First-principles data

crystal; functional; remark; result
KNb0.5Sb0.5O3/PbZr0.5Sn0.5O3 on KNb0.5Sb0.5O3(001); a dielectric-dependent hybrid + spin-orbit coupling; -; "hole barrier from the first layer into the second -0.972 eV; theoretical first layer's gap 4.527 eV; theoretical second layer's gap 3.084 eV"
Zn₀.₀₆₂₅Mg₀.₉₃₇₅S/Ge interface, (110) orientation, at the in-plane lattice constant of GaAs; HSE06 + spin-orbit coupling; -; "hole barrier from the first layer into the second -3.188 eV; theoretical first layer's gap 4.372 eV; theoretical second layer's gap 0.711 eV"
β-Al₀.₅Ga₁.₅O₃/β-Al₁.₂₅Ga₀.₇₅O₃ interface, (010) orientation, at the in-plane lattice constant of β-Al₀.₂₅Ga₁.₇₅O₃; a dielectric-dependent hybrid + spin-orbit coupling; this method failed a lab check: barrier for holes; hole barrier from the first layer into the second 0.126 eV
MgSe/In₀.₄₃₇₅Al₀.₀₆₂₅Ga₀.₅As interface, (110) orientation, at the in-plane lattice constant of GaAs₀.₄₃₇₅Sb₀.₅₆₂₅; HSE06 + spin-orbit coupling; -; "hole barrier from the first layer into the second -1.896 eV; theoretical first layer's gap 3.538 eV; theoretical second layer's gap 0.662 eV"
InP/ZnS₀.₂₅Te₀.₇₅ interface, (110) orientation, at the in-plane lattice constant of InP; HSE06 + spin-orbit coupling; -; "hole barrier from the first layer into the second -0.222 eV; theoretical first layer's gap 1.384 eV; theoretical second layer's gap 1.804 eV"
β-Al0.25Ga1.75O3/β-Ga2O3 on β-Al0.75Ga1.25O3(−201); a dielectric-dependent hybrid + spin-orbit coupling; this method failed a lab check: barrier for holes; hole barrier from the first layer into the second -0.034 eV
ZnS₀.₀₆₂₅Se₀.₉₃₇₅/Ge interface, (110) orientation, at the in-plane lattice constant of GaAs; HSE06 + spin-orbit coupling; -; "hole barrier from the first layer into the second -1.577 eV; theoretical first layer's gap 2.326 eV; theoretical second layer's gap 0.711 eV"
Ba₀.₅Sr₀.₅ZrO₃/Ba₀.₅Ca₀.₅HfO₃ interface, (001) orientation, at the in-plane lattice constant of Ba₀.₅Sr₀.₅ZrO₃; a dielectric-dependent hybrid + spin-orbit coupling; -; "hole barrier from the first layer into the second 0.086 eV; theoretical first layer's gap 5.496 eV; theoretical second layer's gap 6.069 eV"
KTaO3/LaAl0.75In0.25O3 on SrTiO3(001); a dielectric-dependent hybrid + spin-orbit coupling; -; "hole barrier from the first layer into the second -0.140 eV; theoretical first layer's gap 3.854 eV; theoretical second layer's gap 6.360 eV"
β-Al₀.₂₅Ga₁.₇₅O₃/β-Al₀.₅In₀.₂₅Ga₁.₂₅O₃ interface, (001) orientation, at the in-plane lattice constant of β-Al₀.₅In₀.₂₅Ga₁.₂₅O₃; a dielectric-dependent hybrid + spin-orbit coupling; this method failed a lab check: barrier for holes; hole barrier from the first layer into the second -0.064 eV
CaZrO₃/BaTiO₃ interface, (001) orientation, at the in-plane lattice constant of SrTiO₃; a dielectric-dependent hybrid + spin-orbit coupling; -; "hole barrier from the first layer into the second -0.828 eV; theoretical first layer's gap 6.229 eV; theoretical second layer's gap 3.203 eV"
AlN/Al₀.₇₅Ga₀.₂₅N interface, (0001) orientation, at the in-plane lattice constant of Al₀.₈₁₂₅Ga₀.₁₈₇₅N; HSE06 + spin-orbit coupling; this method failed a lab check: barrier for holes; hole barrier from the first layer into the second -0.130 eV
Sr₀.₅Ca₀.₅HfO₃/LaSc₀.₅In₀.₅O₃ interface, (001) orientation, at the in-plane lattice constant of Sr₀.₅Ca₀.₅HfO₃; a dielectric-dependent hybrid + spin-orbit coupling; -; "hole barrier from the first layer into the second -0.578 eV; theoretical first layer's gap 6.492 eV; theoretical second layer's gap 6.474 eV"
Ge/In₀.₁₂₅Al₀.₃₇₅Ga₀.₅As interface, (110) orientation, at the in-plane lattice constant of Ge; HSE06 + spin-orbit coupling; -; "hole barrier from the first layer into the second 0.736 eV; theoretical first layer's gap 0.716 eV; theoretical second layer's gap 1.701 eV"
PbTiO3/KNbO3 on NdScO3(001); a dielectric-dependent hybrid + spin-orbit coupling; -; "hole barrier from the first layer into the second 0.985 eV; theoretical first layer's gap 2.327 eV; theoretical second layer's gap 2.856 eV"
K0.5Na0.5NbO3/PbTiO3 on SrTiO3(001); a dielectric-dependent hybrid + spin-orbit coupling; -; "hole barrier from the first layer into the second -1.116 eV; theoretical first layer's gap 3.110 eV; theoretical second layer's gap 2.410 eV"